Calculated properties

r²SCAN predicts that the point defect Zr_Si in ordered Ge0.25Si0.75 (space group #115) (ordered alloy, Wyckoff 2g, site coordination 2 Si + 2 Ge, d_avg = 2.38 Å) (remark: may be far off, from a poor partition) has a Bader charge of the Zr atom in charge state 0 of 1.43 e. r2SCAN + Boltzmann transport gives D019 Ir3Mo (remark: this method missed its lab check) an electron-phonon resistivity at 673 K along [100] of 35.6 μΩ cm, a ρc(673 K), phonon-limited of 34.0 μΩ cm and an orientationally averaged phonon-limited resistivity at 673 K of 35.1 μΩ cm. CCSD(T)//PBE0-D3(BJ) predicts that the gas-phase reaction CH2CHI → C2H2 + HI (remark: not checked against measurements) has a reaction enthalpy at 298 K of 125.6 kJ mol⁻¹. RPBE on rescaled PBEsol geometries gives the densely packed step exposing a triangular microfacet (step B) on the (111) facet of Al3Sc (scandium trialuminide) (L12 structure, unreconstructed, one layer high, from the vicinal (332) surface with terraces 13.3 Å wide, lowest-energy edge termination in PBEsol at midway chemical potentials, whose least coordinated atom is Al with 7 neighbours, with 0.33 fewer Sc atoms per period than the crystal and its terraces would have) (remark: such dipoles came out smaller than the few measured ones) a step-induced dipole moment μ per edge repeat (μ > 0 lowers the work function) of 0.252 D. RPBE predicts that Sn_2 on clean TiN(100) (most stable structure located, not reacted with the substrate) (remark: the same calculation in r2SCAN+rVV10 missed its lab check) has an energy gain per atom on clustering of isolated adatoms (positive if clustering is favourable) of 0.25 eV, a detachment energy of one atom to an isolated adatom of 0.50 eV and a binding energy per atom relative to free atoms (positive = bound) of 2.35 eV. r2SCAN+rVV10 gives an N atom (bonded to 2 H and C, and to Zr of the surface; donating an H bond to O) of intact adsorbed aniline on bare monoclinic ZrO2(-111) (coverage 0.75 per nm²) a r(N-H) of 1.02 Å, a r(N-C) of 1.43 Å, a d(N–Zr_surf) of 2.48 Å, a H···O distance of the donated hydrogen bond of 2.20 Å and a height z (z = 0 at the top heavy atom of the adsorbate-free surface) of 1.2 Å. PBEsol ΔSCF on r2SCAN+rVV10 geometries predicts that a surface Si atom (bonded to 3 Si, and to Al of the adsorbate; 0.2 Å below the adsorbate-free surface's top heavy atom) beside reacted AlMe2(OiPr) (split into C4H10AlO (on Si) and CH3 (on Si)) on p(2×2) asymmetric-dimer reconstruction of clean Si(100) (areal coverage of 0.85 per square nanometer) (remark: its lab check passed, but had no case like this; other products may be lower) has a Si 2p3/2 core-electron binding energy (CEBE) from the adsorbate-free substrate's vacuum level on a scale anchored to one measured line of 104.39 eV and a Si 2p3/2 binding energy shift relative to the substrate peak of 0.05 eV. RPBE//rev-vdW-DF2 predicts that RuCp2 adsorbed on Ru(10-15) precovered with 1.8 (Cp) per nm² (1.69 nm² cell) (remark: the same calculation in rev-vdW-DF2 missed its lab check on clean surfaces; an adsorbed state may be short-lived; it binds differently on the clean surface) has a change in adsorbate binding energy from the clean surface (positive = weakened, negative = strengthened) of 1.38 eV.